At the DFT (r2SCAN) level, BaGa2Te4 (Cccm) (on the lattice of SrGa2Te4) shows a calculated direct band gap of 0.885 eV.
According to DFT (r2SCAN), orthorhombic HfZrO4 (#65) (P = 6 GPa) has a calculated direct band gap of 4.242 eV.
At the DFT-LDA level, MgZnSe2 (P-4m2) (+0.75% biaxial strain in the (001) plane) shows a calculated direct band gap of 1.728 eV.
At the GAM level, TeSe2 (C2) (-0.75% biaxial strain in the (010) plane) shows a calculated direct band gap of 0.800 eV.